Computed values

compound, case, method, remark, result
interface model of monoclinic HfO2(001) on a-SiO2, O atom (bonded to 2 Hf at 1.90 to 1.92 Å with an angle of 141°; 2.7 Å from the defect's centre; 0.7 Å into the monoclinic HfO2 from the interface) at an O vacancy (charge 0; 3.4 Å into the monoclinic HfO2 from the interface) in a stack, PBEsol ΔSCF on HSE06 geometries, atoms' shifts narrowly missed their lab check; one small model of the interface, O 1s CLS vs. the same atom with the defect absent -0.02 eV; initial-state contribution to the O 1s core-level shift relative to the same atom without the defect 0.09 eV; final-state term of ΔE_B(O 1s) relative to the same atom in the defect-free model -0.11 eV
amorphous phase of In-Ga-Zn-O with 10:1:1 cation stoichiometry, "O atom (neighbours Ga at 1.84 Å (which has 4 O), Zn at 1.87 Å (4 O), In at 2.12 Å (5 O); 3.0 Å from the defect) at interstitial H (charge -1; as H on metal; nearest metals In at 1.8 Å, In at 2.8 Å, Zn at 2.9 Å, Ga at 3.2 Å and In at 3.2 Å)", r2SCAN ΔSCF, "not checked against measurements; a learned potential made the glass; usually not the lowest form at this charge; includes a lasting rearrangement of the glass; without the cell's charged background, about 0.2 eV higher per unit of positive charge", ΔE_B(O 1s) with respect to the pristine-film O average 0.01 eV
OH-terminated m-ZrO2(-111) (4.5 bridging OH nm⁻²), "O atom (bonded to H and C; donating an H bond to O) of intact adsorbed tBuCOOH, areal coverage of 0.75 per square nanometer", r2SCAN ΔSCF on r2SCAN+rVV10 geometries, "not checked against measurements; at best metastable, as a reacted form is lower", core-level O 1s binding-energy shift (relative to O bonded to H and C in gaseous tBuCOOH) -1.67 eV; initial-state part of the O 1s shift (relative to O bonded to H and C in gaseous tBuCOOH) -0.05 eV; final-state (screening) part of the O 1s shift (relative to O bonded to H and C in gaseous tBuCOOH) -1.62 eV
amorphous phase of In-Ga-Zn-O with 1:4:1 cation stoichiometry, "O atom (neighbours Ga at 1.80 Å (which has 4 O), Ga at 1.85 Å (4 O), In at 2.31 Å (6 O)), pristine structure from quench run 6", LAK ΔSCF on r2SCAN geometries, not checked against measurements; a learned potential made the glass, ΔE_B(O 1s) with respect to the pristine-film O average -0.07 eV
amorphous In-Ga oxide (In:Ga = 1:5), "O atom (neighbours Ga at 1.87 Å (which has 3 O), Ga at 1.89 Å (5 O), In at 2.03 Å (5 O); 2.7 Å from the defect) at an O vacancy holding two H (charge 0; as two H on metals; the missing O was bonded to 3 Ga; nearest metals Ga at 1.9 Å, Ga at 1.9 Å, Ga at 2.1 Å, Ga at 3.1 Å and Ga at 3.6 Å)", r2SCAN ΔSCF, not checked against measurements; a learned potential made the glass, ΔE_B(O 1s) with respect to the pristine-film O average -0.41 eV
amorphous In-Zn oxide (In:Zn = 1:3), "O atom (neighbours Zn at 1.92 Å (which has 4 O), Zn at 1.93 Å (4 O), Zn at 1.96 Å (3 O), Zn at 1.97 Å (4 O); 2.51 Å from the defect) at an O vacancy holding two H (charge 0; as two H on metals; the missing O was bonded to 1 In and 3 Zn; nearest metals In at 2.0 Å, Zn at 2.1 Å, Zn at 2.1 Å, Zn at 2.3 Å and In at 3.3 Å)", HSE06 ΔSCF on r2SCAN geometries, not checked against measurements; a learned potential made the glass, ΔE_B(O 1s) with respect to the pristine-film O average -0.49 eV
"Hf0.5Zr0.5O2 (orthorhombic, (100) orientation) on SiO2 (amorphous)", O atom (bonded to 1 Si at 1.60 Å and 1 Hf at 2.05 Å with an angle of 99°; 4.5 Å from the defect's centre; 0.9 Å into the amorphous SiO2 from the interface) at an O vacancy (charge -2; 0.4 Å into the orthorhombic Hf0.5Zr0.5O2 from the interface) in a stack, r2SCAN ΔSCF on HSE06 geometries, atoms' shifts narrowly missed their lab check; one small model of the interface; the alloy is an ordered stand-in; includes this model's interface dipole, O 1s core-level binding-energy shift relative to the mean line inside the defect-free orthorhombic Hf0.5Zr0.5O2 -0.83 eV
amorphous ZrO2 on amorphous Al2O3, O atom (bonded to 3 Zr at 2.04 to 2.23 Å; 2.0 Å from the defect's centre; 1.0 Å into the amorphous ZrO2 from the interface) at an O vacancy (charge +2; 1.8 Å into the amorphous ZrO2 from the interface) in a stack, PBEsol ΔSCF on HSE06 geometries, atoms' shifts narrowly missed their lab check; one small model of the interface; includes a wider rearrangement of the stack, O 1s CLS vs. the same atom with the defect absent 0.63 eV; initial-state contribution to the O 1s core-level shift relative to the same atom without the defect 0.57 eV; final-state term of ΔE_B(O 1s) relative to the same atom in the defect-free model 0.06 eV
amorphous phase of In-Ga-Zn-O with 3:1:1 cation stoichiometry, O atom (of those within 4 Å) whose 1s level changes most at an O vacancy (charge 0), HSE06 ΔSCF on r2SCAN geometries, not checked against measurements; a learned potential made the glass; some sites may ionize in a larger cell; some sites aren't minima in HSE06; some sites include a lasting rearrangement of the glass, "average O 1s binding energy shift of 31 sites with respect to the O average in the defect-free film 0.08 eV; shift in O 1s core-electron binding energy (ΔCEBE) from the O average of the film without defects, minimum of 31 sites -0.63 eV; shift in O 1s core-electron binding energy (ΔCEBE) from the O average of the film without defects, maximum of 31 sites 0.78 eV; 1σ of the O 1s CLS (N = 31 sites) 0.42 eV; mean O 1s binding-energy shift of the 3 sites coordinated by 2 In and 1 Ga, referenced to the mean for O in the defect-free film -0.01 eV; mean O 1s core-level binding-energy shift over the 3 sites bonded to 2 In, 1 Ga and 1 Zn (relative to the O mean in the defect-free film) 0.30 eV"
HfO2 film on the Ge(001) substrate, O atom (bonded to 2 Hf at 1.95 to 2.01 Å with an angle of 166°; 3.6 Å from the defect's centre; 2.5 Å into the amorphous HfO2 from the interface) at a Ge dangling bond (backed by two Ge and one O) with added Cl (charge 0; 0.1 Å into the amorphous HfO2 from the interface) in a stack, HSE06 ΔSCF, atoms' shifts narrowly missed their lab check; one small model of the interface, "O 1s core-electron binding energy shift (ΔCEBE), zeroed at the interior average of the amorphous HfO2 film without the defect -1.16 eV"
"hydroxylated hexagonal La2O3(0001), with 10.0 OH per nm²", "surface O atom (bonded to H and 2 La; accepting an H bond from O, donating an H bond to Cl; level with the adsorbate-free surface's top heavy atom) beside reacted SiHCl3 (split into Cl2HSi (on O) and Cl (on La)), coverage 0.83 per nm²", PBEsol ΔSCF on r2SCAN+rVV10 geometries, "its lab check passed, but had no case like this; one of several forms of this termination; the surface is metastable, as it has a lower form; the substrate's O line converged slowly; other products may be lower; a little less sure, as it converged slowly", O 1s chemical shift referenced to the substrate's own O 1s line 2.25 eV
amorphous phase of In-Ga-Zn-O with 1:2:1 cation stoichiometry, "O atom (neighbours Ga at 1.82 Å (which has 4 O), Ga at 1.86 Å (4 O), In at 2.42 Å (5 O); 2.65 Å from the defect) at an O vacancy holding one H (charge -1; as H on metal; the missing O was bonded to 2 In, 1 Ga and 1 Zn; nearest metals Zn at 1.9 Å, In at 2.3 Å, In at 2.3 Å, Ga at 2.5 Å and In at 3.4 Å)", r2SCAN ΔSCF, "not checked against measurements; a learned potential made the glass; it may ionize in a larger cell; metals trap two of the electrons, and in HSE06 such forms are almost never as stable as charge +1; without the cell's charged background, about 0.2 eV higher per unit of positive charge", ΔE_B(O 1s) with respect to the pristine-film O average -0.38 eV